Simulation summary

Within optB88-vdW//rev-vdW-DF2, Rh(cod)(Cp)* + O* → Rh(cyclo[CCH<sub>2</sub>CH<sub>2</sub>CHCHCH<sub>2</sub>CH<sub>2</sub>CH])(Cp)* + OH* on Rh(100) (cod: 1,5-cyclooctadiene) (remark: this method puts whole depositions too far uphill; an adsorbate's ring lies on the surface, and has nearly left its metal) is found to have an energy of reaction with all species adsorbed separately of -2.00 eV. Within r2SCAN+rVV10, the reaction H2S → SH* + H* (dissociative adsorption) on bare α-quartz SiO2(0001), closed by siloxane bridges (1.44 nm² cell) (remark: not checked against measurements) is found to have a reaction energy referenced to the separated reactants, for the most favourable site found of -0.15 eV. The reaction InMe2* → InMe* + Me* (further dissociation; following InMe3 → InMe2* + Me*; the grafted In is bonded to two O of the surface) on bare monoclinic HfO<sub>2</sub>(-111) (slab area 1.31 nm² per cell) was studied in HSE06-D3(BJ)//r2SCAN+rVV10 (remark: not checked against measurements), where its ΔE<sub>rxn</sub> (product minus reactant energy) equals 1.18 eV. NH<sub>3</sub>_ads + F_ads → NH<sub>2</sub>_ads + HF_ads on mixed Al/Cu-terminated η2-CuAl(001) (b < c < a) was studied in optB88-vdW//rev-vdW-DF2 (remark: not checked against measurements), where its energy of reaction with all species adsorbed separately equals 1.40 eV. the surface reaction CH<sub>3</sub>OH* → CH<sub>2</sub>OH* + H* over Mo(321) in the presence of 1.8 adsorbed acac groups per nm² (1.67 nm² cell, acac: acetylacetonate) was studied in rev-vdW-DF2 (remark: not checked against measurements; the layer has a lower arrangement that the search missed), where its energy of reaction with all species adsorbed separately equals -0.66 eV. Within RPBE//rev-vdW-DF2, NiCl<sub>2</sub>* → NiCl* + Cl* on a NiSi(111) slab (Ni/Si-terminated) with a preadsorbed Cl coverage of 6.9 nm⁻² (cell cross-section 1.16 nm^2) (remark: this method puts whole depositions too far uphill; the layer rearranges into a higher form than its reference, and a lower one may exist) is found to have an energy of reaction with all species adsorbed separately of -0.73 eV. the reaction H2O2* → 2 OH* on Ir(111) precovered with 1.9 (MeCp) per nm² (1.61 nm² cell) was studied in rev-vdW-DF2 (remark: not checked against measurements), where its energy of reaction with all species adsorbed separately equals -2.52 eV. Within RPBE//rev-vdW-DF2, CH<sub>3</sub>CH(CH<sub>2</sub>)NCHCHNCH(CH<sub>3</sub>)CH<sub>3</sub>_ads → CH<sub>3</sub>CH(CH<sub>3</sub>)NCHCHNC(CH<sub>2</sub>)CH<sub>3</sub>_ads + H_ads on aluminum-terminated NiAl(100) (remark: not checked against measurements) is found to have an energy of reaction with all species adsorbed separately of 0.21 eV. Within rev-vdW-DF2 on r2SCAN+rVV10 geometries, the reaction Al-O + HF → Al-F + H-O of one molecule with one Al-O bond in amorphous-phase LaAlO<sub>3</sub> (for one 1.78 Å Al–O bond chosen for a low-energy transition state, attacked Al bonded to 4 O, leaving O bonded to 3 Al and 1 La at 91°, 92° and 175° to that bond) (remark: the same calculation in r2SCAN+rVV10 missed its lab check on reaction energies; a learned potential made the glass; other bonds change too; the search is unsure in glasses with a metal; the molecule falls apart with no barrier; the attacked bond doesn't fully break) is found to have a reaction energy relative to the gas-phase molecule and the pristine glass (negative = exothermic) of -1.34 eV. The reaction Zn-O + HF → Zn-F + H-O of one molecule with one Zn-O bond in amorphous ZnSnO3 (at one 2 Å bond picked for a low transition state and for a low product, with the attacked Zn bonded to 4 O, and the leaving O to 1 Zn and 2 Sn at angles of 102° and 117° to the bond) was studied in PBE0-D3(BJ) on r2SCAN+rVV10 geometries (remark: the same calculation in r2SCAN+rVV10 missed its lab check on reaction energies; a learned potential made the glass; other bonds change too; the search is unsure in glasses with a metal; the molecule falls apart with no barrier; the attacked bond doesn't fully break; includes a lasting rearrangement of the glass), where its reaction energy relative to the gas-phase molecule and the pristine glass (negative = exothermic) equals -1.65 eV. The reaction Si-O + HBr → Si-Br + H-O of one molecule with one Si-O bond in amorphous-phase Si<sub>4</sub>O<sub>5</sub>N<sub>2</sub> (one bond selected for low TS and product energies, r = 1.64 Å, CN(attacked Si) = 3 O + 1 N, CN(leaving O) = 2 Si, angle at the leaving atom 94°) was studied in rev-vdW-DF2 on r2SCAN+rVV10 geometries (remark: the same calculation in r2SCAN+rVV10 missed its lab check on reaction energies; a learned potential made the glass), where its reaction energy relative to the gas-phase molecule and the pristine glass (negative = exothermic) equals -0.43 eV. Within RPBE//rev-vdW-DF2, the decomposition of CH<sub>3</sub>CH<sub>2</sub>CH<sub>2</sub>* into CH<sub>3</sub>CH<sub>2</sub>CH* and H* over the Mo/Si-terminated (110) facet of MoSi<sub>2</sub> in its tetragonal phase (remark: not checked against measurements) is found to have an energy of reaction with all species adsorbed separately of 0.18 eV. the surface step Co(CH<sub>2</sub>CHCH<sub>2</sub>)(CO)<sub>3</sub>* + H* → Co(CO)<sub>3</sub>* + CH<sub>3</sub>CHCH<sub>2</sub>* on the (0001) face of cobalt was studied in rev-vdW-DF2 (remark: this method puts whole depositions too far uphill; a ligand is bound by another atom than usual), where its energy of reaction with all species adsorbed separately equals -0.21 eV. The reaction Si-Si + CH3OH → Si-OCH3 + H-Si of one molecule with one Si-Si bond in hydrogenated amorphous silicon, with 10% H (modelled as H12Si108) (at one 2.29 Å bond picked as typical, with the attacked Si bonded to 2 H and 2 Si, and the leaving Si to 4 Si at angles of 101°, 103° and 132° to the bond) was studied in PBE0-D3(BJ) on r2SCAN+rVV10 geometries (remark: the same calculation in r2SCAN+rVV10 missed its lab check on reaction energies; a learned potential made the glass; other bonds change too; some cells of the glass have a lower form; the attacked bond doesn't fully break), where its reaction energy relative to the gas-phase molecule and the pristine glass (negative = exothermic) equals 1.65 eV. The etch step *TaOCl + *Cl → TaOCl2(g) (the Ta is an adatom, and takes Cl from the terrace) on Ta(110) with 0.8 Cl/nm² on the terrace (1.23 nm^2 surface supercell) was studied in rev-vdW-DF2//r2SCAN+rVV10 (remark: not checked against measurements), where its energy of reaction to the adsorbed products, desorption energy not included equals 0.60 eV and its E<sub>rxn</sub> to the adsorbed product (lowest-energy configuration found) equals 0.42 eV. Within optB88-vdW//rev-vdW-DF2, the reaction SiH2I2* → SiH2I* + I* on Si-terminated CoSi2(111) precovered with 2.7 Me-amd per nm² (1.49 nm² cell, Me-amd: N,N'-dimethylacetamidinate) (remark: not checked against measurements; the layer rearranges into a lower form than its reference; an adsorbed state may be short-lived; the layer has a lower arrangement that the search missed) is found to have an energy of reaction with all species adsorbed separately of -1.65 eV. Within optB88-vdW//rev-vdW-DF2, the reaction W(CH3)* → W* + CH3* on Si-terminated tetragonal WSi2(112) precovered with 4.8 CH per nm² (1.24 nm² cell) (remark: this method puts whole depositions too far uphill; the surface itself rearranges; the layer rearranges into a higher form than its reference, and a lower one may exist) is found to have an energy of reaction with all species adsorbed separately of -0.10 eV. the reaction cyclo[C(CHCH2)CHCHCHCH]* → cyclo[C(CCH2)CHCHCHCH]* + H* on Ni-terminated δ-Ni2Si(100) (axes b < a < c) precovered with 15.3 Si per nm² (1.05 nm² cell) was studied in RPBE//rev-vdW-DF2 (remark: not checked against measurements; the surface itself rearranges), where its energy of reaction with all species adsorbed separately equals 0.52 eV. Within rev-vdW-DF2, the reaction Ru(chd)(CO)* → Ru(chd)* + CO* on Ru/Si-terminated CsCl-type RuSi(110) precovered with 14.4 Si per nm² (0.97 nm² cell, chd: 1,3-cyclohexadiene) (remark: this method puts whole depositions too far uphill; the surface itself rearranges; an adsorbed state may be short-lived) is found to have an energy of reaction with all species adsorbed separately of 0.36 eV. Within rev-vdW-DF2 on r2SCAN+rVV10 geometries, the reaction Si-N + HCl → Si-Cl + H-N of one molecule with one Si-N bond in amorphous hydrogenated silicon carbonitride (a-SiCN:H) containing 21 at.% hydrogen (Si<sub>46</sub>N<sub>32</sub>C<sub>26</sub>H<sub>28</sub> model) (for one 1.73 Å bond taken as typical, with N (3-fold coordinated by Si, at 123° and 126° to the bond) displaced from the attacked Si (coordinated to 1 H, 2 N and 1 C)) (remark: the same calculation in r2SCAN+rVV10 missed its lab check on reaction energies; the glass is a bond-switching model; other bonds change too; this glass's gap and easiest reactions may be those of defects; the molecule splits at another bond first; the attacked bond doesn't fully break) is found to have a reaction energy relative to the gas-phase molecule and the pristine glass (negative = exothermic) of 2.22 eV. The reaction Si-O + H2S → Si-SH + H-O of one molecule with one Si-O bond in fluorosilicate glass (SiOF) with 7% F (modelled as Si36F8O68) (mean over 3 typical bonds) was studied in r2SCAN on r2SCAN+rVV10 geometries (remark: the same calculation in r2SCAN+rVV10 missed its lab check on reaction energies; the glass is a bond-switching model; at some sites the attacked bond doesn't fully break), where its reaction energy relative to the gas-phase molecule and the pristine glass (negative = exothermic) equals 1.56 eV. The reaction TiCl4 → TiCl3* + Cl* (dissociative adsorption) on bare AlN film surface, (10-10) orientation (periodic surface cell, 0.93 nm²) was studied in r2SCAN+rVV10 (remark: not checked against measurements; other bonds change too), where its E(product) − E(separated reactants) equals -4.11 eV. Within rev-vdW-DF2, the decomposition of adsorbed Al(CH3CH(CH2)CH3)Cl2 to adsorbed AlCl2 and CH3CH(CH2)CH3 on aluminum-terminated Ni2Al3(10-11) (remark: this method puts whole depositions too far uphill) is found to have an energy of reaction with all species adsorbed separately of 0.27 eV. H elimination from cyclo[CH<sub>2</sub>CH<sub>2</sub>CHCHCH]* to give CpH* and H* over Si-terminated Mo<sub>5</sub>Si<sub>3</sub>(110) was studied in RPBE//rev-vdW-DF2 (remark: not checked against measurements), where its energy of reaction with all species adsorbed separately equals -0.17 eV. Within r2SCAN on r2SCAN+rVV10 geometries, the reaction Hf-O + H2 → Hf-H + H-O of one molecule with one Hf-O bond in amorphous-phase HfAl<sub>2</sub>O<sub>5</sub> (one typical site: 2 Å bond, attacked Hf with 7 O neighbors, leaving O with 1 Al and 2 Hf neighbors, angles to the bond 103° and 121°) (remark: the same calculation in r2SCAN+rVV10 missed its lab check on reaction energies; a learned potential made the glass; the search is unsure in glasses with a metal; the attacked bond doesn't fully break) is found to have a reaction energy relative to the gas-phase molecule and the pristine glass (negative = exothermic) of 1.76 eV. The reaction O-H* + WF6 → O-WF5* + HF (first ligand exchange) on hydroxylated cubic bixbyite Y<sub>2</sub>O<sub>3</sub>(111) with 3.1 bridging OH groups per nm² (periodic surface cell, 1.94 nm²) was studied in r2SCAN+rVV10 (remark: not checked against measurements; other bonds change too), where its reaction energy from separated reactants to separated products equals -2.25 eV, its ΔE<sub>rxn</sub> from the separated reactants to the adsorbed products, prior to desorption equals -3.31 eV and its E<sub>des</sub> of the gaseous product equals 1.06 eV. the surface reaction CH<sub>3</sub>CH<sub>2</sub>CH* → CH<sub>3</sub>CH<sub>2</sub>C* + H* over θ-CuAl<sub>2</sub>(101) (Al/Cu termination) was studied in optB88-vdW//rev-vdW-DF2 (remark: not checked against measurements), where its energy of reaction with all species adsorbed separately equals 0.41 eV. the reaction Al(C2H5)3Cl* + ZrCl3* → Al(C2H5)2Cl* + Zr(C2H5)Cl3* on Al-terminated D023-ZrAl3(110) was studied in optB88-vdW//rev-vdW-DF2 (remark: this method puts whole depositions too far uphill), where its energy of reaction with all species adsorbed separately equals -0.93 eV. Within r2SCAN+rVV10//rev-vdW-DF2, the reaction Ru(hfac)2(CO)2* + O* → Ru(hfac)2(CO)* + CO2* on Ru(0001) (hfac: hexafluoroacetylacetonate) (remark: this method puts whole depositions too far uphill) is found to have an energy of reaction with all species adsorbed separately of -0.32 eV. Within r2SCAN+rVV10, the reaction H* + H* → H2(g) (recombinative desorption) at two bonded surface atoms (Ga-H and As-H) on otherwise clean GaAs(110), strained by +3.0% in its plane (1.44 nm² cell) (remark: not checked against measurements) is found to have a reaction energy including product desorption of 0.21 eV, an E<sub>rxn</sub>, adsorbed final state, no desorption of 0.13 eV and an E<sub>des</sub> of the gaseous product of 0.08 eV. Within r2SCAN+rVV10//rev-vdW-DF2, the reaction Hf(NH3)CpCl3* → HfCpCl3* + NH3* on Hf/N-terminated HfN(100) (remark: this method puts whole depositions too far uphill; an adsorbate's ring lies on the surface, and has nearly left its metal) is found to have an energy of reaction with all species adsorbed separately of 0.02 eV. Within r2SCAN+rVV10//rev-vdW-DF2, *CH<sub>3</sub>CHCH<sub>2</sub> → *CH<sub>3</sub>CCH<sub>2</sub> + *H on the Si/Ti-terminated Ti<sub>5</sub>Si<sub>3</sub>(0001) facet (remark: not checked against measurements; run without spin, with rev-vdW-DF2's change with spin added; the program warned about an electronic state) is found to have an energy of reaction with all species adsorbed separately of -1.29 eV.